Calculated properties

- Ni3Pd, (110) film, approx. thickness: 8 Å, orientation: {111} (parent cubic basis), substitution: In for outermost Pd: r2SCAN meta-GGA (remark: doubtful) work function φ 4.72 eV
- CuO3PbSr(100) slab (Imm2), film thickness 3.5 Å: DFT (PBEsol) work function φ 2.52 eV